an O vacancy near the interface of amorphous Y2O3 on amorphous SiO2, 3.0 Å into the amorphous SiO2 from interface 1, at a site bonded to 2 Si by hybrid DFT (HSE06) (remark: one site in one model; a nearby site is lower; a lower state of another sort isn't counted; includes a wider rearrangement of the stack; not converged with the cell's size; this method missed its lab check) → transition level above valence band of amorphous Y2O3 (+2/0) 1.88 eV, transition level below conduction band of amorphous Y2O3 (+2/0) 3.27 eV, transition level above valence band of amorphous SiO2 (+2/0) 3.30 eV, transition level below conduction band of amorphous SiO2 (+2/0) 4.17 eV